Simulation summary

PBE+D3(BJ) gives W<sub>4</sub>Se<sub>5</sub>Te<sub>3</sub> [Cm] (+0.8% biaxial strain in the (100) plane) (remark: doubtful) an electron effective mass m* of 0.46 m_0.

HSE06 predicts that Sb<sub>2</sub>Te<sub>3</sub> [R-3m] (+4.5% uniaxial strain along [11-20], other dimensions held) (remark: doubtful: the step to a band edge, which was taken from another method's bands, may not hold here) has a calculated band-gap energy of 0.0 eV. In the lab, unstrained Sb2Te3 (rhombohedral, R-3m) shows a band gap of 0.3 eV.